Calculations on an O vacancy with added 2 F near the interface of amorphous HfO2 on amorphous InGa3Zn2O8 (2.0 Å into the amorphous HfO2 from interface 1) with DFT (r2SCAN) (remark: one site in one model; includes a wider rearrangement of the stack; a lower structure may be missing; not checked against measurements) yield a BE (positive if bound) vs. 2 separate interstitial F 4.0 Å into a-HfO2, EF set at the a-InGa3Zn2O8 VBM of -0.30 eV, a binding energy, positive = bound, referenced to 2 separate F interstitial atoms 4.0 Å into the amorphous HfO2, at EF = E_mid(a-InGa3Zn2O8) of 0.29 eV and a binding energy (positive if bound) relative to 2 separate atoms of interstitial F 4.0 Å into the amorphous HfO2, Fermi level at the CBM of amorphous InGa3Zn2O8 of 0.29 eV.